Simulation summary

Q: What does r2SCAN+rVV10 give for the (011) face of SnHgLi2Se4 (Pc)?
A: The E_surf is 0.34 J m-2.

Task: estimate the r2SCAN result for the (110) face of IrLa5Se4 (I4/m).
Answer: E_surf 0.71 J m-2